First-principles data

VNbO4 (Pmma), neutral O monovacancy (next to 2 Nb and 1 V), relative to the pure elements, supercell of 24 atoms by r2SCAN meta-GGA => defect formation enthalpy ΔHf 5.65 eV
VCuGa2 (P4/mmm), neutral C interstitial, 32-atom cell, from the pure elements by GGA-PBEsol => defect formation enthalpy ΔHf 1.54 eV
RhCo (I41/amd) by r2SCAN meta-GGA (remark: doubtful) => min. optical phonon freq. at Γ (imag. as negative) 147.6 cm⁻¹
PbMn2I6 (C2/m) by rVV10 => magnetization M 1.11 Bohr magnetons per atom
AgAlS2 (P3m1), Ti atom occupying an Ag lattice site, 1 of 9 replaced by r2SCAN meta-GGA => substitution energy E_sub 0.22 eV
Pd6AuIn8(11-20) (R-3), thickness t = 7.8 Å by HSE06 hybrid DFT => mean density of states in a window of roughly ±0.2 eV centred on EF 0.347 states/eV per atom
CaCuSn (Pnma), As atom occupying a Sn lattice site, 1 of 8 replaced by HSE12s => mean density of states in a window of roughly ±0.4 eV centred on EF 0.346 states/eV per atom
V7Ge (I4/mmm) by GGA-PBEsol => ΔEf -0.14 eV per atom